DFT results

According to r2SCAN+rVV10, polar orthorhombic (Pca21) Hf0.5Zr0.5O2 with Mg on 6.25% of the cation sites and compensating vacancies on 3.12% of the O sites ((001) film with εxx = εyy = -2% in the film plane, one Hf15Zr15Mg2O62 SQS supercell, all polar units switched together via the tetragonal phase) has a volume per cation site (at the transition state) of 32.47 Å³ and a theoretical band gap (at the transition state) of 4.44 eV.
At the LAK ΔSCF on r2SCAN geometries level, an O atom (bonded to 3 W at 2.08 to 2.29 Å and 1 Zr at 2.22 Å; 1.4 Å from the defect's centre; 0.3 Å outside the electrode's outer plane that the polarization points towards) at a W vacancy (in the electrode's outer plane that the polarization points towards) in a stack of orthorhombic-phase Hf0.5Zr0.5O2 layer contacted on both sides by W(001), with oxygen added at 6.0 atoms nm⁻² (remark: atoms' shifts narrowly missed their lab check; one small model of the interface; the stack has a lower, rebuilt form; includes a wider rearrangement of the stack; atoms move off their sites; the shift's zero is unsure by a few tenths of an eV) shows a core-level O 1s binding-energy shift (relative to the mean line 3 to 5.5 Å from the metal in the orthorhombic Hf0.5Zr0.5O2 without the defect) of -0.40 eV.